First-principles data

Crystal & Symmetry & Case & Functional & Remark & Result \\
\hline
FeCo$_3$ & P4/mmm & -1% biaxial strain in the (100) plane & MEAM (force field) & - & strain energy per atom 4.066 meV atom⁻¹; mean in-plane stress (negative in compression) -5.565 GPa \\
4H-silicon carbide & P6$_3$mc & +2.4% shear strain between [11-20] and [1-100] & GFN1-xTB (tight binding) & - & strain energy per atom 2.778 meV atom⁻¹; shear component of the stress tensor 3.283 GPa \\
BaLaTi$_2$O$_6$ & Fm$\bar{3}$m & +1.12% shear strain between [001] and [110] & PET-OMat-S (machine-learned potential) & - & strain energy per atom 0.471 meV atom⁻¹; shear component of the stress tensor 1.028 GPa \\
InGa$_2$As$_3$ & I$\bar{4}$m2 & +1.2% biaxial strain in the (001) plane & PBE+D3(BJ) & - & strain energy per atom 2.100 meV atom⁻¹; mean in-plane stress (negative in compression) 1.054 GPa \\
GeSi$_2$O$_6$ & C222 & +2% uniaxial strain along [001], other dimensions held & DFT-LDA & - & strain energy per atom 2.516 meV atom⁻¹; uniaxial stress (tension positive) 3.416 GPa \\
pyrochlore bismuth ruthenate & - & -0.5% biaxial strain in the (110) plane & MACE-MPA-0+D3(BJ) (machine-learned potential) & - & strain energy per atom 0.512 meV atom⁻¹; mean in-plane stress (negative in compression) -1.305 GPa \\
GeSi$_3$ & Pmc2$_1$ & +6.75% shear strain between [001] and [100] & DFT (PBEsol) & - & strain energy per atom 13.38 meV atom⁻¹; shear component of the stress tensor 3.065 GPa \\
arsenic(III) sulfide (As$_2$S$_3$) & P$\bar{1}$ & -2.25% uniaxial strain along [100] & DFT-LDA & doubtful: it includes the strain energy of another functional's geometry & strain energy per atom 1.118 meV atom⁻¹ \\
Sn2GeSi5 & Pm & +3% biaxial strain in the (100) plane & SevenNet-l3i5 (machine-learned potential) & - & strain energy per atom 16.19 meV atom⁻¹; mean in-plane stress (negative in compression) 3.477 GPa \\
NiAs-type molybdenum mononitride & P6$_3$/mmc & +1.6% biaxial strain in the (11-20) plane, other dimensions held & SevenNet-l3i5 (machine-learned potential) & - & strain energy per atom 13.65 meV atom⁻¹; mean in-plane stress (negative in compression) 12.89 GPa \\
CaPb$_3$I$_8$ & - & two-dimensional crystal, +1.5% biaxial strain in its plane & PET-MAD-S 1.6 (machine-learned potential) & - & strain energy per atom 1.666 meV atom⁻¹; mean normal membrane stress (tension positive) 0.281 N/m \\
Ba$_2$ZrTiO$_6$ & Fm$\bar{3}$m & -0.5% uniaxial strain along [110] & DFT-LDA & - & strain energy per atom 0.311 meV atom⁻¹; uniaxial stress (tension positive) -1.381 GPa \\
rock-salt NaBr & Fm-3m & +3% biaxial strain in the (001) plane & PET-OMat-S (machine-learned potential) & - & strain energy per atom 5.677 meV atom⁻¹; mean in-plane stress (negative in compression) 0.995 GPa \\
CrFe$_4$ & C2/m & +2.4% uniaxial strain along [001] & MEAM (force field) & - & strain energy per atom 5.560 meV atom⁻¹; uniaxial stress (tension positive) 6.129 GPa \\
L12 TiPt$_3$ & Pm$\bar{3}$m & +1% biaxial strain in the (110) plane, other dimensions held & MEAM (force field) & - & strain energy per atom 5.208 meV atom⁻¹; mean in-plane stress (negative in compression) 5.288 GPa \\
CGeSi$_4$ & Imm2 & +1.5% uniaxial strain along [100] & SevenNet-l3i5 (machine-learned potential) & doubtful: it relaxed to a cell whose proportions differ from the given one's by over 8% & strain energy per atom 1.376 meV atom⁻¹; uniaxial stress (tension positive) 1.717 GPa \\